Simulation summary

r2SCAN+U run on orthorhombic MnLiNaCl4 (Imma) finished: shortest Li–Cl distance = 2.36 Å, shortest Mn–Cl distance = 2.50 Å, shortest Na–Cl distance = 2.71 Å